compound & space group & case & functional & remark & energy of formation [eV] \\
\hline
Zr3Ta3Al2C4 & P3m1 & neutral C vacancy (site 4 of 4), 36-atom cell, from the pure elements & MACE-MPA-0 (machine-learned potential) & - & 2.29 \\
FeCoNi4S8 & I-4m2 & neutral Co interstitial, 28-atom cell, from the pure elements & MACE-MPA-0 (machine-learned potential) & - & 0.08 \\
Cu$_2$SiSe$_3$ & Imm2 & neutral selenium vacancy (next to 3 Cu and 1 Si), 30-atom cell, μ$_i$ = μ$_i$(pure element) & DFT-LDA & - & 1.70 \\
In$_4$As$_3$Sb & P1 & neutral indium vacancy (site 5 of 5), 32-atom cell, μ$_i$ = μ$_i$(pure element) & MS0 & doubtful: it includes the strain energy of another functional's geometry & 3.58 \\
Zr$_4$ZnGa & P4/mcc & neutral zirconium antisite on the zinc site, 24-atom cell, μ$_i$ = μ$_i$(pure element) & TM & doubtful: it includes the strain energy of another functional's geometry & 0.99 \\
Y$_5$Rh$_2$Pt & Fmmm & neutral yttrium vacancy (4-fold site), 32-atom cell, μ$_i$ = μ$_i$(pure element) & GGA-PBEsol & - & 1.61 \\
K3TiNb2O9 & P-3m1 & neutral Nb vacancy, 30-atom cell, from the pure elements & GGA-PBEsol & - & 16.71 \\
PtCu3 & Pm-3m & neutral O interstitial, 32-atom cell, Cu-rich & GGA-PBEsol & - & 0.32 \\
RhCo$_3$Sb$_{12}$ & R$\bar{3}$ & neutral cobalt antisite on the antimony site (next to 2 Co), 32-atom cell, μ$_i$ = μ$_i$(pure element) & r²SCAN & - & 2.96 \\
Ga$_2$PbBr$_6$ & R3 & neutral copper in an interstitial position, 36-atom cell, μ$_i$ = μ$_i$(pure element) & r2SCAN+D3(BJ) & - & 2.59 \\
Sr$_2$Au$_3$Ga$_4$Bi & P$\bar{4}$m2 & neutral gallium vacancy (site 2 of 3), 30-atom cell, μ$_i$ = μ$_i$(pure element) & r2SCAN+D4 & - & 1.29 \\
In$_4$Al$_2$P$_5$Sb & P1 & neutral antimony interstitial, 48-atom cell, μ$_i$ = μ$_i$(pure element) & vdW-DF3-opt2 & doubtful: it includes the strain energy of another functional's geometry & 3.80 \\
AuCuIn2Sn4 & P3m1 & neutral In-on-Au antisite, 32-atom cell, from the pure elements & GGA-PBEsol & doubtful: the cell, or its vacuum, may be too small for this result & 0.66 \\
Mg2Ga2S5 & P-3m1 & neutral S-on-Ga antisite, 36-atom cell, from the pure elements & r2SCAN-L & doubtful: it includes the strain energy of another functional's geometry & 3.76 \\
Rh$_5$CuAl$_4$ & P4/mmm & neutral copper antisite on the rhodium site (next to 4 Al and 4 Cu), 40-atom cell, μ$_i$ = μ$_i$(pure element) & MACE-MPA-0 (machine-learned potential) & - & 0.76 \\
BaZnO$_2$ & Cmcm & neutral zinc vacancy, 32-atom cell, μ$_i$ = μ$_i$(pure element) & SevenNet-0+D3(BJ) (machine-learned potential) & - & 3.77 \\